Simulation summary

When an O atom (bonded to 4 Al at 1.84 to 2.08 Å; 2.5 Å from the defect's centre; 4.4 Å into the amorphous Al2O3 from the electrode's outer plane) at an O vacancy (3.7 Å into the amorphous Al2O3 from the electrode's outer plane) in a stack of amorphous Al$_2$O$_3$ layer between (110)-oriented molybdenum electrodes with an additional 6.2 oxygen atoms per square nanometre is calculated with LAK ΔSCF on r2SCAN geometries (remark: atoms' shifts narrowly missed their lab check; one small model of the interface; the stack has a lower, rebuilt form; the oxide's binding energies are probably too high), the O 1s CEBE (zero at E$_F$, scale calibrated to one measured line) is 533.17 eV.
When the etch step (*Ge)2SiCl2 + HCl(g) → (*Ge)SiCl3 + *GeH (HCl breaking the Si-Ge back bond; once the site has reacted with 1 HCl) on (2×1) Si$_{0.5}$Ge$_{0.5}$(100) with one chlorine atom chemisorbed on each atom of the surface dimers (1.22 nm² slab cell, reaction at the Si with starting bonds of 2.05 and 2.07 Å to Cl and 2.40 and 2.41 Å to Ge, of which the 2.41 Å one is cleaved) is calculated with r2SCAN+rVV10 (remark: includes the strain of a crowded layer; one random arrangement of the alloy; other bonds change too), the zero-point contribution to the activation barrier measured from the adsorbed reactant is -0.07 eV and the change in zero-point energy from the separated reactants to the transition state is -0.05 eV.
When a C atom (in CH3; bonded to 3 H, and to Si of the surface) of reacted Hf(MeCp)2Me(OMe) (split into C13H17ClHfO (with Cl from the slab, with no bond to the surface) and CH3 (on Si)) on Cl-terminated Si(100)-(2×1) (one Cl per dimer atom) (0.42 nm⁻² coverage) is calculated with PBEsol ΔSCF on r2SCAN+rVV10 geometries (remark: not checked against measurements; other products may be lower), the core-level C 1s binding-energy shift (relative to C bonded to 3 H and Hf in gaseous Hf(MeCp)2Me(OMe)) is 0.65 eV.
We ran HISS on C on Si's site near the interface of nitrided SiO2 on the polar faces of 4H-SiC (1.1 Å into the 4H-SiC from interface 2, the C face, (000-1), of 4H-SiC against nitrided SiO2, at a site bonded to 2 C + 2 N) (remark: one site in one model; includes a wider rearrangement of the stack; its rebonding leaves an atom further out short of a bond; the same calculation in HSE06 missed its lab check) and found that its U_eff (q = 0) is 0.00 eV.